{"formula": "rutile SnO2", "case": "N(O)-Sb(Sn) associate, charge 0, Cs symmetry", "xc": "PBEsol at r2SCAN's lattice", "N–Sb bond length at the defect [Å]": 1.973}